Simulation summary

BaRhPtIn2 (space group P4/nmm), (100) surface, 9.3 Å film
functional: optB88-vdW
vacuum work function: 3.31 eV

TiVCl6 (space group C2/m), nickel at the vanadium position, 1 in every 4 substituted
functional: optPBE-vdW
remark: doubtful: the run may have ended in a false, metastable or unconverged electronic or spin state
total magnetic moment per cell: 3 Bohr magnetons
largest local spin magnetic moment μ_spin: 2.163 Bohr magnetons

YNi2Ge, (10-10) film, about 10 Å thick (on the ordered crystal's own axes), with Au for the outermost Ni
functional: r2SCAN meta-GGA
vacuum work function: 3.67 eV

In4AlP4Sb (space group Imm2), neutral lithium at an interstitial site, 30-atom host supercell, chemical potentials taken from the elemental phases
functional: SevenNet-l3i5 (machine-learned potential)
E_f: -0.54 eV

La2Pd2Au3 (space group C2/m), (001) surface, 6.7 Å film
functional: DFT-LDA
remark: doubtful: it includes the strain energy of another functional's geometry
surface energy per unit area: 1.45 J/m^2

Zr2VSe6, neutral vanadium-on-zirconium antisite in a sheet, 36-atom supercell
functional: r2SCAN+D3(BJ)-ATM
vacuum work function: 5.96 eV

Al5InN5As (space group Cm)
functional: DFT (PBEsol)
calculated band-gap energy: 1.63 eV

LiGeBiTe3 (space group P3m1), antimony at the bismuth position, 1 in every 4 substituted
functional: r2SCAN meta-GGA
unit-cell edge length a: 4.308 Å
lattice constant c: 10.77 Å
average distance from the dopant site to its 6 nearest neighbors: 3.089 Å
lattice volume change on a per-atom basis: -0.735 %

MgGa2SnN4 (space group Pm), neutral magnesium-on-tin antisite, 32-atom host supercell, chemical potentials taken from the elemental phases
functional: revTPSS
remark: doubtful: it includes the strain energy of another functional's geometry
E_f: 1.34 eV

Mg3SnSe4 (space group I-42m), (100) surface, 15.4 Å film
functional: DFT (PBEsol)
VBM depth below vacuum: 5.31 eV

Fe5Ir (space group Cmmm), (010) surface, 13.0 Å film
functional: HSE06 hybrid DFT
calculated band-gap energy: 0.00 eV

SrHfV2O8 (space group P-3m1), neutral missing oxygen atom (1-fold site), 36-atom host supercell, chemical potentials taken from the elemental phases
functional: r2SCAN+D3(BJ)-ATM
E_f: 4.83 eV

Mg3Y2 (space group P4/mmm), (110) facet, 5.3 Å thick film
functional: r2SCAN+D3(BJ)-ATM
vacuum work function: 3.57 eV

LiCN (space group Pnma), (110) surface, 10.1 Å film
functional: HSE12
calculated minimum direct band gap: 7.580 eV

La10Ge3As3 (space group P31m), neutral missing lanthanum atom (next to 3 As, 3 Ge and 8 La), 48-atom host supercell, chemical potentials taken from the elemental phases
functional: r2SCAN meta-GGA
E_f: 1.19 eV

Ni3Sb (space group I4/mmm), (100) surface, 9.2 Å film
functional: EV93
DOS near E_F (about ±0.2 eV): 1.204 states/eV per atom

Cr3C2 (chrome carbide) (space group Cmcm)
functional: r2SCAN meta-GGA
unit-cell edge length a: 2.808 Å
cell length b: 9.172 Å
lattice constant c: 6.843 Å
theoretical density: 6.785 g/cm3
average nearest-neighbor distance ⟨d_NN⟩: 1.953 Å
shortest nearest-neighbor distance: 1.933 Å
expt.: Cr3C2 (Pnma): density = 6.68 g/cm³ (288 to 298 K)

Ni10SnSiSe4 (space group Cmmm)
functional: r2SCAN+rVV10
volume: 14.6 A^3/atom

Fe2AlSi (space group P4/mmm)
functional: r2SCAN meta-GGA
DOS near E_F (about ±0.2 eV): 0.837 states/eV per atom
average electron speed at the Fermi level: 2.829 10⁵ m/s

CaAg2Zn2 (space group I4/mmm), (100) surface, 6.3 Å film
functional: r2SCAN meta-GGA
average nearest-neighbor distance ⟨d_NN⟩: 2.669 Å
vertical distance between the film's topmost and bottommost nuclei: 4.361 Å
shortest nearest-neighbor distance: 2.400 Å

MnTe2 (manganese ditelluride) (space group Cmcm), neutral missing manganese atom, 24-atom supercell
functional: rVV10
DOS near E_F (about ±0.4 eV): 0.391 states/eV per atom
spin polarization around the Fermi energy: 8.60 %
total magnetic moment per cell: 3.226 Bohr magnetons
largest local spin magnetic moment μ_spin: 3.214 Bohr magnetons

TiSn3S2Se6 (space group Cm)
functional: MS-B86bl
calculated band-gap energy: 0.27 eV

CsAuH3 (space group I4/mmm)
functional: HSE06 hybrid DFT
formation energy: -0.21 eV/atom

Mg4PdBi, (001) film, about 10 Å thick (on the ordered crystal's own axes)
functional: r2SCAN meta-GGA
vacuum work function: 3.69 eV

MgZn5S5Te (space group P3m1)
functional: r2SCAN meta-GGA
unit-cell edge length a: 3.928 Å
lattice constant c: 19.33 Å

YSc2Al (space group P4mm), (110) surface, 4.7 Å film
functional: r2SCAN meta-GGA
DOS near E_F (about ±0.2 eV): 1.516 states/eV per atom

Ti3B4 (space group Immm), bromine at the boron position (3-fold site), with 5% bromine
functional: r2SCAN meta-GGA
unit-cell edge length a: 3.071 Å
cell length b: 3.303 Å
lattice constant c: 13.89 Å
average distance from the dopant site to its 3 nearest neighbors: 2.189 Å
lattice volume change on a per-atom basis: 3.966 %

SrBi2SnO6 (space group R3)
functional: r2SCAN meta-GGA
unit-cell edge length a: 6.002 Å
lattice constant c: 15.05 Å

Pb2Sn3HgS6 (space group P1), neutral mercury-on-lead antisite (site 2 of 2), 36-atom host supercell, chemical potentials taken from the elemental phases
functional: HSE06 hybrid DFT
remark: doubtful: it includes the strain energy of another functional's geometry
E_f: 0.69 eV

Y7Ni2TeSe (space group Imm2)
functional: HSE06 hybrid DFT
volume: 25.6 A^3/atom

Ba4SiBr4 (space group P-1)
functional: r2SCANh
calculated band-gap energy: 1.07 eV

Hf2Mo3Si4 (space group P21/c), (010) facet, 13.4 Å thick film
functional: rev-vdW-DF2
DOS near E_F (about ±0.2 eV): 0.560 states/eV per atom